{"compound": "amorphous Al2O3 with 7.2 OH per nm²", "system": "C atom (in C12H33N4Zr; bonded to 2 H, N and C; one of 4 alike) of reacted Zr(NEtMe)4 (turned into C12H33N4Zr (with H from the slab, on O)), coverage 0.45 per nm²", "method": "PBEsol ΔSCF on r2SCAN+rVV10 geometries", "remark": "not checked against measurements; one small patch, and a learned potential made the glass; the surface is metastable, as it has a lower form; other products may be lower", "C 1s core-level shift (CLS) vs. gas-phase TEMAZ C bonded to 2 H, N and C [eV]": -0.01}
{"compound": "bare W(110)", "system": "C atom (bonded to H and 2 C, and to W of the surface) of intact adsorbed HfCp(NMe2)3, coverage 0.88 per nm²", "method": "PBEsol ΔSCF on r2SCAN+rVV10 geometries", "remark": "not checked against measurements; partly dissociated, with a bond stretched by over 18%", "core-level C 1s binding-energy shift (relative to C bonded to H, 2 C and Hf in gaseous HfCp(NMe2)3, after adding the adsorbate-free surface's work function) [eV]": -0.76}
{"compound": "bare (10-10) β-Si₃N₄", "system": "C atom (bonded to 2 H, C and S) of intact adsorbed EtSH, coverage 0.76 per nm²", "method": "PBEsol ΔSCF on r2SCAN+rVV10 geometries", "remark": "not checked against measurements; less sure, as electrons probably drifted into a level that the hole pulls down", "ΔBE(C 1s) relative to C bonded to 2 H, C and S in gaseous C2H5SH [eV]": 0.54}
{"compound": "F-terminated amorphous HfO₂ (6.7 F nm⁻²)", "system": "C atom (bonded to H, O and 2 C) of intact adsorbed iPrOH, coverage 0.84 per nm²", "method": "HSE06 ΔSCF on r2SCAN+rVV10 geometries", "remark": "not checked against measurements; one small patch, and a learned potential made the glass; the surface is metastable, as it has a lower form; a bond of the surface opens", "C 1s BE shift referenced to C bonded to H, O and 2 C in gas-phase iPrOH [eV]": 0.34}
{"compound": "pristine p(2×2)-reconstructed Ge(100) with buckled dimers", "system": "C atom (in C2H6N; bonded to 3 H and N; one of 2 alike) of the adsorbed product of the step Hf(NMe2)3* → Hf(NMe2)2* + NMe2* (earlier: Hf(NMe2)4 dissociates at its bond to NMe2), coverage 0.78 per nm²", "method": "HSE06 ΔSCF on r2SCAN+rVV10 geometries", "remark": "not checked against measurements; the product may have lower forms", "C 1s core-level shift (CLS) vs. C bonded to 3 H and N in gas-phase TDMAH, averaged over 8 such atoms [eV]": -0.83}
{"compound": "bare AlN(10-10)", "system": "C atom (in C2H6N; bonded to 3 H and N; C-N 1.46 Å) of the adsorbed product of the step Ti(NMe2)4 → Ti(NMe2)3* + NMe2*, coverage 1.08 per nm²", "method": "PBEsol ΔSCF on r2SCAN+rVV10 geometries", "remark": "not checked against measurements; the product may have lower forms", "core-level C 1s binding-energy shift relative to C bonded to 3 H and N in gaseous Ti(NMe2)4, a mean over 8 such atoms [eV]": -0.86}
{"compound": "clean anatase TiO₂(101) surface", "system": "C atom (bonded to H and 2 C; one of 4 alike) of intact adsorbed benzotriazole, coverage 0.86 per nm²", "method": "HSE06 ΔSCF on r2SCAN+rVV10 geometries", "remark": "not checked against measurements", "core-level C 1s binding-energy shift (relative to C bonded to H and 2 C in gaseous benzotriazole, a mean over 4 such atoms) [eV]": -0.10}
{"compound": "SiO2 on the polar faces of 4H-SiC (model 2)", "system": "C atom (bonded to 1 H at 1.09 Å, 1 C at 1.68 Å and 2 Si at 1.86 Å; 0.5 Å from the defect's centre; 0.1 Å into the amorphous SiO2 from the interface at the Si face (0001) of 4H-SiC) at a C dangling bond (backed by three Si, a C adatom over a second-layer C) with added H (charge +2; 0.5 Å into the amorphous SiO2 from the interface at the Si face (0001) of 4H-SiC) in a stack", "method": "HSE06 ΔSCF", "remark": "atoms' shifts narrowly missed their lab check; one small model of the interface; the defect has rebonded away from its first site", "C 1s chemical shift relative to the same atom in the absence of the defect [eV]": 2.40}